DFT results

When vacancy-containing CaTiO3 perovskite (1 Ti-site and 2 O-site vacancies in 8 formula units) (lowest-energy configuration found, zero stress) is calculated with HSE06 on r2SCAN+rVV10 geometries (remark: not checked against measurements), the energy relative to 0.875 perovskite CaTiO3 + 0.125 rock-salt CaO is 387.3 meV per formula unit.